Calculated properties

Compound  System  Functional  Remark  Valence band maximum below the vacuum level [eV]
GeInSbSe₄  sheet, fixed GeBiSbSe₄ cell  rev-vdW-DF2  doubtful  5.54
CdPb₅O₆  sheet, uniaxially strained in-plane by +1%, normal to a shortest lattice vector, remaining dimensions unchanged  HSE06@PBE  -  5.34
ordered W₀.₇₅Mo₀.₂₅S₂  sheet, -2% in-plane uniaxial strain perpendicular to the shortest lattice vector  HSE06@PBE  -  5.89
HfSnS4  sheet  DFT-PBE  -  6.60
ZrNBr  sheet, +2% biaxial strain in its plane  hybrid DFT (HSE06)  -  7.00
Bi₂SSeTe  sheet  DFT-PBEsol  doubtful  5.89
Bi2GaSbTe6  sheet  DFT-PBE  -  5.12
NbWReS₆  sheet, +2.4% in-plane biaxial strain  DFT (LDA)  -  5.57
zirconium disulphide  sheet, uniaxially strained in-plane by +4.8%, normal to a shortest lattice vector, remaining dimensions unchanged  DFT (LDA)  -  6.41
tungsten(IV) selenide  sheet, fixed WS₂ cell  PBE0@PBE  -  5.55
Ge₅SnO₆  sheet  HSE06@PBE  doubtful  6.13
indium(II) selenide  sheet  DFT (r2SCAN)  -  6.21
ordered Sn₀.₅Ge₀.₅O₂  sheet, uniaxial strain of +0.8% parallel to the shortest primitive vector  DFT-PBE  -  8.32
In₂SbI  sheet  hybrid DFT (HSE06)  doubtful  4.22
cadmium diiodide  sheet  DFT-PBEsol  -  6.29
AgBiCl₄  sheet, uniaxial strain of +1% parallel to the shortest primitive vector  HSE06@PBE  -  7.40
Li3AlGa2S6  sheet  hybrid DFT (HSE06)  -  7.73
InBiNb₂S₄Se₄  sheet  DFT-PBE  -  5.69
Zn₂NBr  sheet  DFT (LDA)  -  4.13
InSb3Se6  sheet  PBEsol+D3  doubtful  5.34
HfSO₄  sheet  DFT-PBEsol  -  4.99
NbReS₄  sheet  DFT-PBEsol  -  5.82
Bi₆SSe₄Te₄  sheet  LAK  doubtful  5.97
Mo₃SSe₃Te₂  sheet, +0.5% in-plane biaxial strain  DFT (LDA)  doubtful  5.38
Mg₂PBr  sheet  RPBE  doubtful  4.31
GeSb₂Se₄  sheet, -2% in-plane uniaxial strain perpendicular to the shortest lattice vector  DFT (LDA)  doubtful  4.83
PbFI  sheet, -1.5% biaxial strain in its plane  DFT-PBEsol  -  6.43
Ga6Se5S  sheet  DFT-PBEsol  doubtful  5.94
GeS  sheet, +2.4% biaxial strain in its plane  PBE0@PBE  -  5.94
ordered BiGaSe₀.₅TeS₁.₅  sheet  PBE0@PBE  doubtful  6.08
vanadium tribromide  sheet, +1% in-plane biaxial strain  hybrid DFT (HSE06)  -  7.25
plumbous oxide  sheet  DFT (LDA)  -  5.09